1. polonium(II) sulfide (P1, no. 1), neutral vacancy on the polonium sublattice (V_Po) (1-fold site), 24-atom cell, S-rich: LDA (remark: doubtful: it includes the strain energy of another functional's geometry) defect formation energy 1.1 eV
2. Pd6Cu5Ge (Immm), neutral Pd-on-Cu antisite (next to 6 Cu and 8 Pd), 24-atom cell, from the pure elements: PET-OMat-S (machine-learned potential) defect formation energy 0.3 eV
3. MgRh₆SiAs₃ (P-6m2, no. 187), neutral vacancy on the arsenic sublattice (V_As), 33-atom cell, from the pure elements: r2SCAN+SOC (remark: doubtful: it includes the strain energy of another functional's geometry) defect formation energy 2.4 eV
4. TaNbMo₄P₆ (tantalum niobium molybdenum phosphide) (P-6m2, no. 187), neutral vacancy on the molybdenum sublattice (V_Mo) (site 1 of 2), 48-atom cell, from the pure elements: r2SCAN+SOC (remark: doubtful: it includes the strain energy of another functional's geometry) defect formation energy 2.8 eV